Computed values

Crystal & Symmetry & System & Method & Result & experiment \\
\hline
tetragonal Na$_4$SnS$_4$(110) & P$\bar{4}$2$_1$c, tetragonal & - & HSE06, with the vacuum from r2SCAN+rVV10 & ionisation energy by HSE06 5.41 eV; electron affinity by HSE06 at the most stable face 2.20 eV & - \\
NaLiBa2V2O8 & P-3m1 & - & DD-r2SCANH with spin-orbit coupling & calculated band gap 6.9 eV & - \\
orthorhombic Ta$_9$Bi(001) & Pmmn, orthorhombic & - & r2SCAN+rVV10 & surface energy 0.3 J/m2 & - \\
monoclinic Co$_2$Ni$_3$Zn$_4$(001) & P2/m, monoclinic & - & learned potential, on a structure that it relaxed and DFT didn't & adsorption energy of H by a learned potential, on a structure that it relaxed and DFT didn't -0.58 eV; adsorption energy of CH3 by a learned potential, on a structure that it relaxed and DFT didn't 0.63 eV; adsorption energy of H less that of CH3 by a learned potential, on a structure that it relaxed and DFT didn't -1.21 eV & - \\
fourfold-coordinated vacancy adjacent to Sn in HfO$_2$ at Δμ(O) = −1 eV & - & - & VASP (PBEsol, Makov-Payne) & depth of the first electron 2.02 eV; optical depth of the first electron 3.41 eV; correlation energy U -0.494 eV & - \\
Cs3BiV2O8 & P-3m1 & - & BEEF-vdW & net magnetic moment 0.0 μB/atom & - \\
cubic Tl$_2$Pt$_2$O$_7$ & Fd$\bar{3}$m, cubic & - & r2SCAN+rVV10 & net magnetic moment 0.0 μB/atom & - \\
orthorhombic Ba$_2$CuO$_2$At & Pmmn, orthorhombic & - & r2SCAN+rVV10 & density 5.36 g/cm³; energy above competing phases 27 meV/atom & - \\
orthorhombic V$_7$Fe$_{14}$Ga$_3$Ge$_4$ & Immm, orthorhombic & - & r²SCAN & largest atomic moment 1.95 μB; magnetisation 0.00 T; size of the spin polarisation at Fermi level 0.0 % & - \\
B3 ZnO & - & - & r2SCAN+rVV10 & net magnetic moment 0.0 μB/atom & ZnO (P63mc): saturation moment per atom = 0.0045 μB (298 K, defect-induced magnetism, 480 nm thick film, maximum versus thickness; bulk is diamagnetic, SQUID magnetometry) \\
monoclinic Cs$_2$CuHSe$_2$ & C2/m, monoclinic & - & r2SCAN+rVV10 & volume 34 Å³/atom & - \\
Mg2HfNb6O11 & P-3m1 & - & r²SCAN & shear modulus 96 GPa; Young's modulus 249 GPa & - \\
NaBa2VO5 & Pnma & - & r²SCAN & formation energy -2.8 eV/atom & - \\
trigonal ZnGaAsI(0001) & P$\bar{3}$m1, trigonal & - & r2SCAN+rVV10 & semilocal ionisation energy 4.04 eV; semilocal electron affinity 3.00 eV & - \\
TiN electrode on 1.8-nm-thick HfO$_2$ and 0.7-nm-thick SiO$_2$ with 1 Al and 2 Zr atoms in the capping plane plus 3 oxygen-plane and 4 contact-plane vacancies & - & - & GGA-PBEsol & work of separation 9.54 J/m² & - \\
⅔ F + ⅓ H on diamond (111) & - & - & GGA-PBEsol & grafting energy 0.693 eV per site & - \\
TlThN & P4/nmm & - & r²SCAN & formation energy -1.3 eV/atom & - \\
AlGaN:Si (Al content 90%, Si concentration 10^19.5 cm⁻³, T$_{growth}$ = 1200 °C, Δμ(N) = −1.1 eV) & - & - & VASP (PBEsol, Makov-Payne) & log10 of the free electrons per cm³ 19.05; log10 of the fixed negative charges per cm³ 18.43; supersaturation of the donor 0.231 eV & - \\
orthorhombic TiPt(110) & Cmcm, orthorhombic & - & GGA-PBE & work function 3.6 eV & - \\
Sc4Sn2C & I4/mmm & - & GGA-PBEsol & net magnetic moment 0.0 μB/atom & - \\
NaTa(BO3)2 & R-3 & - & r²SCAN & density 4.90 g/cm³; energy above competing phases 16 meV/atom; cohesive energy 6.55 eV/atom & - \\
tetragonal TiCuAl$_4$ & P4/nmm, tetragonal & - & r²SCAN & formation energy -0.4 eV/atom & - \\
Si: silicon with 1 Cu, 1 Si and 2 H added, in charge state +1, structure 6b4720 & - & - & our DFT code (PBEsol) & energy from the start -0.77 eV & - \\
rhombohedral Sr$_3$CaTiO$_6$ & R$\bar{3}$c, rhombohedral & - & r²SCAN & density 4.73 g/cm³; energy above competing phases 26 meV/atom; cohesive energy 5.88 eV/atom & - \\
Zr7Pd13 & P-1 & no spin & r²SCAN & density 9.73 g/cm³; cohesive energy 5.39 eV/atom; states at Fermi level 0.451 per eV per atom & - \\
tetragonal Ba$_2$YAgSi$_2$ & P$\bar{4}$m2, tetragonal & - & r2SCAN+rVV10 & formation energy -0.5 eV/atom & - \\
SnS with Na impurities at 10^17.5 cm⁻³, grown at 300 °C under conditions corresponding to 1 on a scale from anion-poor (0) to anion-rich (1) & - & - & our DFT code (r2SCAN) & log10 of the holes per cm³ 19.44; supersaturation -0.409 eV & - \\
monoclinic ScOI & C2/m, monoclinic & - & HSE06+D3 & calculated least direct gap 3.37 eV; density 4.88 g/cm³; energy above competing phases -26 meV/atom & - \\
AgCuI2 & P4/nmm & (001) surface & r2SCAN+rVV10 & ionisation energy by the slab's functional 5.03 eV; electron affinity by the slab's functional 3.67 eV & - \\
monoclinic Mg$_2$V$_2$O$_7$ & C2/m, monoclinic & - & HSE & calculated band gap 4.0 eV & - \\
rhombohedral ThZnAsN & R$\bar{3}$m, rhombohedral & - & HSE06+D3 & formation energy -1.3 eV/atom & - \\
tetragonal HgSO$_4$ & I4$_1$/amd, tetragonal & - & r2SCAN+rVV10 & net magnetic moment 0.0 μB/atom & - \\